Simulation summary

TiMnS4 (P2/m), sheet, 2 layers by HSE06 => electron affinity 5.87 eV
monoclinic Cd₂Hg₂Zn₄Se₅S₃ (Pm, monoclinic) by PET-OMAD-S (machine-learned potential) => highest zone-centre vibration of the computed cell 304.8 cm⁻¹, energy of mixing from CdHgZn2S4 and CdHgZn2Se4 in the R3m structure 7.200 meV/atom
beta-Y2Si2O7 (C2/m), Pb substituting for Si, 1 in 6 by HSE06 => lattice constant a 6.888 Å, lattice constant b 9.098 Å, lattice constant c 4.872 Å, mean distance from the doped site to its 4 nearest neighbours 2.009 Å, change in volume per atom 4.325 %
tetragonal Ca-Ga-Al compound CaGa₃Al (I4mm, tetragonal), zinc atom occupying an aluminum lattice site, 1 out of 9 by PBEsol (remark: doubtful) => density of states within about 0.4 eV of the Fermi level 0.257 states/eV per atom